Simulation summary

1. Y₂Ni₂Sn in Immm, (010) face, 11.1 Å thick: LDA workfunction 4.09 eV
2. Cs₄CdZnPb₂ in C2/m, substitutional Au on the Cd site, 1 of 4 replaced: HSE06 (remark: doubtful) calculated largest energy gap near the Fermi level 0.244 eV, calculated HOMO-LUMO gap 0.244 eV